{"formula": "Sc2PdAuAg2", "sg": "Amm2", "xc": "SevenNet-l3i5 (machine-learned potential)", "atomic volume [Å³/atom]": 18.5}
{"formula": "ordered Sb2Te1.25S1.75", "sg": "Pm", "xc": "r2SCAN+D3(BJ)", "atomic volume [Å³/atom]": 29.1}
{"formula": "Hf2PtAl3", "sg": "Cmmm", "xc": "PET-OMat-S (machine-learned potential)", "atomic volume [Å³/atom]": 17.4}
{"formula": "Ru5TiSi4", "sg": "P4/mmm", "xc": "r2SCAN meta-GGA", "atomic volume [Å³/atom]": 12.8}